Computed values

Formula	Symmetry	Case	Functional	Remark	Result
a-InGaZnO (In:Ga:Zn = 2:2:1)	-	O atom (bonded to 2 Ga and 1 Zn; 3.63 Å from the defect) at interstitial H (charge -1; as H on metal; nearest metals Ga at 1.6 Å, Ga at 2.4 Å, Zn at 2.5 Å, Zn at 3.0 Å and In at 3.5 Å)	HSE06 on r²SCAN geometries	such values missed their lab check; a learned potential made the glass; usually not the lowest form at this charge; includes a lasting rearrangement of the glass	quadrupole coupling C_Q of ¹⁷O 5.22 MHz
dissociation of NiO(OH)⁻ into Ni(OH)⁻ and O in the gas phase	-	-	ωB97M-V//ωB97X-D3(BJ)	not checked against measurements; a ground state's spin is unsure	dissociation energy at 0 K 5.49 eV
Rh adatom on Rh(111), ε_biax = −1.5%	-	-	PBEsol	-	distance to the nearest Rh atom (at the easiest hop's saddle) 2.39 Å; height above the clean surface's outermost atom (at the easiest hop's saddle) 1.94 Å; Bader charge (at the easiest hop's saddle) 0.03 e; magnitude of its Hirshfeld spin moment (at the easiest hop's saddle) 0.00 μB
m-ZrO₂	-	substitutional As impurity at the O site (As_O), charge +2, spin 1/2, on the O site with 3 Zr at a mean 2.09 Å, about C1 symmetry, nucleus: O with 3 Zr at 2.10 to 2.23 Å and 1 As at 2.28 Å, 2.28 Å from the atom with the most spin	DD-PBE0 on HSE06 geometries	this charge is never the stable one; the sign means little, as η is near 1	quadrupole coupling eQVzz/h of ¹⁷O 2.05 MHz
single zinc atom on free-standing graphene with a four-atom vacancy centred on one C with its three neighbours, its 6 edge atoms each bonded to one H	-	-	HSE06+rVV10 on r²SCAN+rVV10 geometries	not checked against measurements	barrier to pass through the sheet from where it lands 1.61 eV
wurtzite-type GaN(0001) layer contacted on both sides by grounded RuAl(110) electrodes	-	8 cation layers thick, CsCl-type RuAl strained to match the film, abrupt interfaces, single domain	r²SCAN+rVV10	not checked against measurements; the electrode is strained by up to 7.6%	out-of-plane zero-field polarization of the structure in the film's middle (counted from the layered hexagonal structure) 134.8 μC/cm²; electric displacement field in the film's middle 135.9 μC/cm²; out-of-plane strain in the film's middle (relative to the bulk at the same in-plane lattice) -0.1 %
gaseous Si(SiH3)(OMe)3	-	-	PBE0-D3(BJ)	-	Si-Si distance (centre to ligand) 2.338 Å; Si-O distance (centre to ligand) 1.632 Å; intrinsic atomic orbital charge on the central Si 1.45 e
Ru	#194	step edge parallel to [0001] between (101̄0) terraces, single-height step modelled by the stepped (31̄2̄0) surface without reconstruction, terraces 6.7 Å across ending in two closely spaced planes, edge termination ranked second in stability by PBEsol, whose most undercoordinated atom is 5-coordinate Ru, for the 10-coordinate Ru atom counting neighbours out to 3.15 Å	PBEsol	-	outward displacement from the bulk site (normal to the vicinal surface) 0.01 Å; mean change in its bond lengths from the bulk -0.2 %; centre of its occupied d states (relative to the Fermi level) -3.00 eV
RuAl	#221	sheared along [111̄] on (112), cell otherwise free to relax	r²SCAN	run without spin, though a magnetic state lies lower at the highest stress; past the first instability in r2SCAN	distance between the Ru-Al neighbours that the load stretches most (at 21% shear strain) 2.853 Å; distance between the Ru-Al neighbours that the load stretches most (at 24.5% shear strain) 2.927 Å; distance between the Ru-Al neighbours that the load stretches most (at 26.5% shear strain) 2.970 Å; distance between the Ru-Al neighbours that the load stretches most (at 28% shear strain) 3.006 Å; distance between the Ru-Al neighbours that the load stretches most (at 31.5% shear strain) 3.091 Å
B-O cleavage by aqueous HF₂⁻ etchant in a BF₂-OSi(OH)₃ cluster model of BSG (borosilicate glass)	-	microsolvated by 3 extra waters, 1 mol/L etchant, associative route	PBE0-D3(BJ)/SMD//B3LYP-D4	this method missed its lab check; rough, as its top isn't a saddle; a lower path may exist	Gibbs energy barrier at 25 °C (largest rise from the reactants or any minimum reached first) 110.9 kJ/mol; log10 of the Eyring rate per bond in s⁻¹ (25 °C, 1 mol/L of etchant) -6.6
perovskite-type CdZrO₃	-	R3c, stress-free, axes a_pc ≤ b_pc ≤ c_pc	PBEsol on r²SCAN+rVV10 geometries	not checked against measurements	mean Born effective charge of Cd along a 2.47 e; mean Born effective charge of Cd along b 2.47 e; mean Born effective charge of Cd along c 2.47 e; mean Born effective charge of Zr along a 5.82 e; mean Born effective charge of Zr along b 5.82 e; mean Born effective charge of Zr along c 5.82 e
beta-Si3N4	P63/m	vacancy of Si next to interstitial O, in its lowest form at each charge	HSE06	the supercell may bias an open shell's anisotropy; not checked against measurements	change in formation energy at a hydrostatic volume change of -1.5% (charge -3, Fermi level at the valence band top) 179 meV; change in formation energy at a hydrostatic volume change of +1.5% (charge -3, Fermi level at the valence band top) -205 meV; change in formation energy at -2% biaxial strain in the (001) plane (charge -3, Fermi level at the valence band top) 150 meV; change in formation energy at +2% biaxial strain in the (001) plane (charge -3, Fermi level at the valence band top) -389 meV; change in formation energy at -1% strain under uniaxial stress along [100] in the most favourable orientation (charge -3, Fermi level at the valence band top) -16 meV; change in formation energy at +1% strain under uniaxial stress along [100] in the most favourable orientation (charge -3, Fermi level at the valence band top) -91 meV
4H-SiC	#186	H–O complex (Hᵢ–Oᵢ), 4H polytype, charge 0, spin 1/2, about C1 symmetry, nucleus: C with 4 Si at 1.87 to 1.90 Å, 4.57 Å from the atom with the most spin	DD-PBE0 on HSE06 geometries	this charge is never the stable one	isotropic ¹³C hyperfine coupling a 23.2 MHz; axial ¹³C hyperfine coupling b (A∥ = a + 2b) 1.16 MHz; net spin on the atom (in its Voronoi cell) 0.014 electrons
self-trapped-hole peroxide state (q = +2) in amorphous In₂O₃	-	on atoms within a few Å of an O site at the VBM, initial O–In bond lengths 2.14, 2.21, 2.31 and 2.31 Å	r²SCAN	a learned potential made the glass; not checked against measurements, and a related check on crystals missed; one site in one model; the holes would rather be in the valence band	transition level below conduction band (+2/0) 0.96 eV; transition level above valence band (+2/0) -0.01 eV
reaction W((CH3)3CN)2(CH3NCH2)(N(CH3)2)* → W((CH3)3CN)2(N(CH3)2)* + CH3NCH2* on Si-terminated tetragonal WSi2(112)	-	-	rev-vdW-DF2	the barrier may be too low, as DFT didn't follow the whole path	W-N distance in the transition state (breaking bond) 3.69 Å; magnitude of the transition state's imaginary frequency (rigid slab) 59 cm-1; net Bader charge on the adsorbate in the transition state -1.59 e; zero-point correction to the forward barrier -0.04 eV
perovskite SrHfO₃ with 1 Hf replaced by Mg and 2 Sr by La in a supercell of 8 formula units	-	stress-free P1 structure, lowest-energy arrangement identified	HSE06 on r²SCAN+rVV10 geometries	not checked against measurements	theoretical band gap 5.74 eV
pre-reaction complex of the gas-phase reaction MoCl₅ + Si(O)(OSiH₃)₂ → Mo(OSiCl(OSiH₃)₂)Cl₄	-	doublet; second reactant: a molecular model of a silanone, which is an Si=O; surface modeled: silica	PBE0-D3(BJ)//ωB97X-D3(BJ)	not checked against measurements	enthalpy at 298 K relative to the separated reactants -63.1 kJ/mol
Be_In in free-standing monolayer InSe	-	-	HSE06	not checked against measurements	formation energy when neutral (from hcp Be and solid In) 0.97 eV
initially bare wurtzite ZnO(101̄0) after O → 2 Cl substitution of 4.5 O per nm²	-	A = 1.34 nm² per surface cell	r²SCAN+rVV10	a rebuilt layer, which a real surface needn't reach	number of broken back bonds in the cell 1
TiCu3	Pmmn	r2SCAN structure, axes a < c < b	r²SCAN	-	ballistic conductance per area (across the (111) plane) 0.607 ×10¹⁵ S/m²
amorphous InGaZnO₄ quenched at 270 K/ps	-	11 O atoms (those within 4 Å of the defect) at interstitial H (charge -1; as H on metal; nearest metals Ga at 1.7 Å, Ga at 1.8 Å, Ga at 2.5 Å, In at 2.8 Å and Ga at 3.2 Å)	r²SCAN	not checked against measurements; a learned potential made the glass; usually not the lowest form at this charge; includes a lasting rearrangement of the glass; without the cell's charged background, about 0.2 eV higher per unit of positive charge	mean initial-state O 1s binding-energy shift (relative to the same atoms without the defect) -0.10 eV
the second transition state in the aqueous cleavage of the Si-O bond of SiH2(OH)-OSiH3 (a cluster model of hydrogen silsesquioxane) by water (helped by H3PO4)	-	3 further explicit waters, etchant at 1 mol/L, associative path; at this point: Si-O breaks and 4 H transfers	ωB97M-V/SMD//B3LYP-D4	-	Si-O Wiberg bond order (bond to the leaving group) 0.43; intrinsic atomic orbital charge on the central Si 1.34 e; intrinsic atomic orbital charge on the leaving O -0.98 e
amorphous TiO₂ with 4.1 OH/nm²	-	bis(2,4-dimethylpentadienyl)ruthenium adsorbed, slab cell with a surface area of 1.46 nm²	transition-state theory on r²SCAN+rVV10	not checked against measurements; one patch of a glass that a learned potential made	Arrhenius activation energy of molecular desorption (250 °C) 1.17 eV; log10 of the prefactor of molecular desorption in s⁻¹ (250 °C) 17.7; log10 of the rate constant of molecular desorption in s⁻¹ (150 °C) 3.8; log10 of the rate constant of molecular desorption in s⁻¹ (250 °C) 6.4; log10 of the rate constant of molecular desorption in s⁻¹ (350 °C) 8.2; log10 of the rate constant of molecular desorption in s⁻¹ (450 °C) 9.5
Se vacancy with added F near the interface of amorphous HfO2 on monolayer WSe2	-	1.6 Å from interface 1 in monolayer WSe₂	r²SCAN+rVV10	one site in one model; includes a wider rearrangement of the stack; its depth differs with its charge; not checked against measurements	passivation reaction energy (negative if exothermic) exchanging atoms with F2 molecules (Fermi level at mid-gap of monolayer WSe2) -4.70 eV; passivation reaction energy (negative if exothermic) from HF, releasing 1/2 H2 (Fermi level at mid-gap of monolayer WSe2) -1.89 eV